Compound & Space group & System & Functional & Remark & Result \\
\hline
wurtzite Al0.75Sc0.25N alloyed with La at 4.17% of the cation sites & - & fully relaxed, single Al34Sc12La2N48 SQS, single domain & HSE06 & not checked against measurements & elastic constant C11 305 GPa; elastic constant C12 141 GPa; elastic constant C13 124 GPa; elastic constant C33 249 GPa; elastic constant C44 95 GPa \\
bare (110)-oriented tungsten surface & - & surface W atom (bonded to 10 W, and to N of the adsorbate; level with the adsorbate-free surface's top heavy atom) beside intact adsorbed trisilylamine, adsorption density 0.88 nm⁻² & r2SCAN ΔSCF on r2SCAN+rVV10 geometries & its lab check passed, but had no case like this; partly dissociated, with a bond stretched by over 18%; at best metastable, as a reacted form is lower & core-level W 4f7/2 binding energy (from the Fermi level, calibrated to one measured line) 31.30 eV; core-level W 4f7/2 binding-energy shift (relative to the substrate's own line) -0.09 eV; initial-state part of the W 4f7/2 shift (relative to the substrate's own line) 0.03 eV; final-state (screening) part of the W 4f7/2 shift (relative to the substrate's own line) -0.12 eV \\
α-aluminium oxide & R-3c, #167 & Rh-on-Al substitution (RhAl), M_tot = 0 μ_B at q = 0, M_tot = 1 μ_B at q = -1 & HISS & such values missed their lab check & vertical emission energy if radiative (electron capture at charge 0) 1.92 eV; vertical photoionization energy (electron release from charge -1) 5.29 eV; vertical emission energy if radiative (hole capture at charge -1) 4.16 eV; vertical photoionization energy (hole release from charge 0) 7.53 eV \\
the gas-phase dissociative ionization e⁻ + SiMe2(NHSiMe3) → SiMe2⁺ + NHSiMe3 + 2 e⁻ & - & - & PBE0-D3(BJ)//ωB97X-D3(BJ) & not checked against measurements & thermochemical threshold energy at 0 K 11.37 eV \\
ordered Hf0.5Zr0.5O2 & Pc, #7 & F-H pair (F_O–H_i), polar orthorhombic phase, Hf and Zr in alternate (001) planes, charge 0, at a 3-fold site of O, C1 symmetry, local vibrational mode: the 2nd highest of 3 & HSE06 at r2SCAN's lattice & - & harmonic wavenumber (96-site cell, one k-point) 1217 cm-1 \\
reaction WF2(NH2)(g) + e⁻ → WF2⁻(g) + NH2(g) & - & - & r2SCAN-D4//ωB97X-D3(BJ) & not checked against measurements; a ground state's spin is unsure & thermochemical threshold energy at 0 K 3.07 eV \\
dissociation step *SiCl2CH3 → *CH3 + *SiCl2 on the (0001) facet of Ru & - & - & RPBE//rev-vdW-DF2 & not checked against measurements & reaction energy (each species adsorbed separately) 0.03 eV \\
amorphous InGaZnO4 of low density (5.53 g/cm³) & - & Zn atom (bonded to 4 O at 1.90 to 2.10 Å), defect-free, quenched sample 7 & LAK on r2SCAN geometries & such values missed their lab check; a learned potential made the glass & quadrupole coupling C_Q of ⁶⁷Zn 25.2 MHz \\
surface reaction CCHCH2CHCCH2CH2CO_ads → CCHCH2CHCCHCH2CO_ads + H_ads on single-crystal Ir(111) & - & - & rev-vdW-DF2 & - & C-H distance in the transition state (breaking bond) 1.55 Å; magnitude of the transition state's imaginary frequency (rigid slab) 782 cm-1; net Bader charge on the adsorbate in the transition state -0.81 e; zero-point correction to the forward barrier -0.17 eV \\
adlayer of iPr-amd on Cu(111) & - & 1.41 nm² cell, iPr-amd: N,N'-diisopropylacetamidinate & r2SCAN+rVV10//rev-vdW-DF2 & not checked against measurements; the surface itself rearranges; at best metastable in rev-vdW-DF2; a forced packing, past saturation & mean formation energy per adsorbate (2.8 per nm², against CH4(g), NH3(g) and H2(g)) 8.96 eV \\
(La, Al) co-substituted perovskite SrTiO3 (1 La on Sr sites and 1 Al on Ti sites per 4 formula units) & - & lowest-energy configuration found, (001) film under 0% biaxial strain, space group P1, pseudocubic axes with a ≤ b, single domain, constant strain, 0 K & PBEsol & the same calculation in r2SCAN+rVV10 missed its lab check; for one orientation of the dopants; the cell is polar, so this may be a frozen ferroelectric's response; r2SCAN+rVV10 missed a lab check of how strain shifts anatase's soft mode; omits the quantum motion that keeps real SrTiO3 non-polar & polarization induced by 1 MV/cm (normal to the film, in the softer sense) 5.77 μC/cm²; energy density stored at 1 MV/cm (normal to the film, in the softer sense) 2.87 J/cm³ \\
unpassivated silicon (100) in the p(2×2) tilted-dimer structure & - & C atom (bonded to H, 2 C and Ru; one of 9 alike) of intact adsorbed RuCp2, adsorption density 0.85 nm⁻² & PBEsol ΔSCF on r2SCAN+rVV10 geometries & not checked against measurements; partly dissociated, with a bond stretched by over 18% & core-level C 1s binding-energy shift (relative to C bonded to H, 2 C and Ru in gaseous RuCp2) -0.17 eV \\
amorphous In-Ga-Zn oxide (In:Ga:Zn = 2:1:1) & - & Zn atom (bonded to 4 O; 2.87 Å from the defect) at an O vacancy (charge +2; the missing O was bonded to 3 In and 1 Zn; nearest metals In at 2.2 Å, In at 2.2 Å, In at 2.4 Å, Zn at 2.9 Å and In at 3.6 Å) & HSE06 on r2SCAN geometries & such values missed their lab check; a learned potential made the glass; includes a lasting rearrangement of the glass & quadrupole coupling C_Q of ⁶⁷Zn -33.9 MHz \\
dissociative ionization of gaseous SnH3(OH) into SnH2(OH) + H⁺ + 2 e⁻ by electron impact & - & - & CCSD(T)//ωB97X-D3(BJ) & not checked against measurements & thermochemical threshold energy at 0 K 16.77 eV \\
bare monoclinic HfO2(-111) & - & surface Hf atom (bonded to 6 O, and to F of the adsorbate; 1.1 Å below the adsorbate-free surface's top heavy atom; one of 2 alike) beside intact adsorbed MoF6, coverage 0.76 per nm² & PBEsol ΔSCF on r2SCAN+rVV10 geometries & its lab check passed, but had no case like this; at best metastable, as a reacted form is lower; less sure for a transition metal in a compound & core-level Hf 4f7/2 binding-energy shift (relative to the substrate's own line) 0.23 eV \\
wurtzite ZnO with Mg on 50% of the cation sites, with the dopants filling whole columns along c & - & stress-free, Zn24Mg24O48 cell & LDA & not checked against measurements & lattice constant a 3.216 Å; lattice constant c 5.093 Å \\